Computed values

hexagonal gallium nitride, pair made of Fe incorporated on the Ga sublattice and S incorporated on the N sublattice, charge 0, spin 2, about Cs symmetry, nucleus: Ga with 4 N at 1.90 to 1.97 Å, 3.27 Å from the atom with the most spin, mean of 2 alike by HSE06 hybrid DFT → ⁶⁹Ga nuclear quadrupole coupling eQV_zz/h -14.1 MHz, asymmetry of the EFG tensor 0.54, net unpaired spin inside the atomic Voronoi polyhedron 0.005 electrons, s-orbital spin population in the atom's PAW sphere 0.002 electrons, p-orbital spin population in the atom's PAW sphere 0.002 electrons, d-orbital spin population in the atom's PAW sphere 0.002 electrons
monoclinic gallium oxide, Mo incorporated on the Ga sublattice, charge +1, spin 1, on the Ga site with 6 O at a mean 2.00 Å, about C1 symmetry, nucleus: Ga with 4 O at 1.83 to 1.85 Å, 3.38 Å from the atom with the most spin by r2SCAN on HSE06 geometries → ⁶⁹Ga nuclear quadrupole coupling eQV_zz/h 14.9 MHz, net unpaired spin inside the atomic Voronoi polyhedron 0.007 electrons